First-principles data

Calculations on surface decomposition of SiBr3Cl* to SiBr2Cl* + Br* on the Si termination of tetragonal-phase WSi2(112) with RPBE//rev-vdW-DF2 yield an energy of the transition state relative to the gas-phase reactant of 0.84 eV. With optB88-vdW//rev-vdW-DF2, we obtain for dissociation of adsorbed C2H2 into 2 adsorbed CH on Rh(111) at an I precoverage of 4.0 nm⁻² (slab area 1.01 × 10⁻¹⁴ cm² per cell) (remark: the same calculation in rev-vdW-DF2 missed its lab check on clean surfaces' barriers; any barrier to entering the layer is left out; only an estimate, as no saddle converged) an energy of the transition state relative to the gas-phase reactant of -1.57 eV. With optB88-vdW//rev-vdW-DF2, we obtain for splitting of Ir(CH2CHCH2)(CO)3* into co-products Ir(CO)3* and CH2CHCH2* on the (111) face of iridium (remark: the same calculation in rev-vdW-DF2 missed its lab check; it probably has a faster way to split) an energy of the transition state relative to the gas-phase reactant of -3.14 eV. With rev-vdW-DF2, we obtain for the reaction SiH3CH2CHCH2* → SiH2CH2CHCH2* + H* on Si-terminated IrSi(011) (axes b < a < c) (remark: this method missed its lab check; it probably has a faster way to split) an energy of the transition state relative to the gas-phase reactant of -0.96 eV. Calculations on HCOOH* decomposition to COOH* + H* over Ru(0001) in the presence of coadsorbed ethylcyclopentadienyl (EtCp) at 1.3 nm⁻² (slab area 1.59 × 10⁻¹⁴ cm² per cell) with rev-vdW-DF2 (remark: this method missed its lab check on clean surfaces' barriers; any barrier to entering the layer is left out) yield an energy of the transition state relative to the gas-phase reactant of -0.60 eV. Calculations on the surface reaction SiH4_ads → SiH3_ads + H_ads on Mo(110) with 7.1 × 10¹⁴ cm⁻² of preadsorbed F (slab area 1.12 × 10⁻¹⁴ cm² per cell) with RPBE//rev-vdW-DF2 (remark: the layer rearranges into a higher form than its reference, and a lower one may exist) yield an energy of the transition state relative to the gas-phase reactant of -0.76 eV. Calculations on the reaction SiCl3OC(CH3)(CHC(CH3)(O))* → SiCl2OC(CH3)(CHC(CH3)(O))* + Cl* on Si-terminated CoSi2(111) with r²SCAN+rVV10//rev-vdW-DF2 (remark: the same calculation in rev-vdW-DF2 missed its lab check) yield an energy of the transition state relative to the gas-phase reactant of -0.40 eV. With RPBE//rev-vdW-DF2, we obtain for the acac-release step SiH3OC(CH3)(CHC(CH3)(O))* ⟶ acac* + SiH3* at the Co(0001) surface (acac: acetylacetonate) (remark: the path may rise further; it probably has a faster way to split; only an estimate, as no saddle converged; further bonds break past the saddle; the top lies below the separated reactants or products) an energy of the transition state relative to the gas-phase reactant of 0.14 eV. Calculations on SiCl3CH3* → SiCl2CH3* + Cl* on the Si-terminated NbSi2(10-12) surface with RPBE//rev-vdW-DF2 yield an energy of the transition state relative to the gas-phase reactant of 1.06 eV. Calculations on the reaction MoH2Cp2* → MoHCp2* + H* on Si-terminated tetragonal MoSi2(112) precovered with 15.7 Si per nm² (slab area 1.65 × 10⁻¹⁴ cm² per cell) with optB88-vdW//rev-vdW-DF2 (remark: the same calculation in rev-vdW-DF2 missed its lab check on clean surfaces' barriers; the barrier may be far too high, as the path may not begin at the reactant's lowest pose; the search may have missed a lower arrangement of the layer; the layer is metastable) yield an energy of the transition state relative to the gas-phase reactant of -0.71 eV. With RPBE//rev-vdW-DF2, we obtain for SiCl3I(ads) → SiCl2I(ads) + Cl(ads) on Si-terminated RhSi(011) (MnP type, axes b < a < c) (remark: further bonds break past the saddle) an energy of the transition state relative to the gas-phase reactant of 0.70 eV. Calculations on the reaction Cu(acac)2* → Cu(acac)* + acac* on Al-terminated θ-CuAl2(001) precovered with 1.6 acac per nm² (1.83 nm² cell, acac: acetylacetonate) with r²SCAN+rVV10//rev-vdW-DF2 (remark: the same calculation in rev-vdW-DF2 missed its lab check on clean surfaces' barriers; the barrier may be far too high, as the path may not begin at the reactant's lowest pose; the saddle has no imaginary mode on a rigid slab; the surface itself rearranges) yield an energy of the transition state relative to the gas-phase reactant of -3.60 eV. Calculations on dissociation of adsorbed C2H6 into 2 adsorbed CH3 on the Co/Si-terminated CoSi(100) surface with RPBE//rev-vdW-DF2 yield an energy of the transition state relative to the gas-phase reactant of 2.56 eV. With RPBE//rev-vdW-DF2, we obtain for SiHCl3* → SiCl3* + H* on the Si-terminated C54-TiSi2(111) surface (remark: an earlier saddle may be higher; only an estimate, as no saddle converged) an energy of the transition state relative to the gas-phase reactant of 0.45 eV. Calculations on the elementary step SiCl3F* → SiCl3* + F* on the Ru/Si-terminated (110) surface of RuSi in the CsCl structure type with RPBE//rev-vdW-DF2 (remark: the path may rise further; only an estimate, as no saddle converged) yield an energy of the transition state relative to the gas-phase reactant of 1.64 eV. With RPBE//rev-vdW-DF2, we obtain for the surface reaction Al(Me-amd)I2(ads) → Al(Me-amd)I(ads) + I(ads) on NiAl(110) with Al/Ni termination (Me-amd: N,N'-dimethylacetamidinate) (remark: an earlier saddle may be higher; the top lies below the separated reactants or products) an energy of the transition state relative to the gas-phase reactant of -0.11 eV.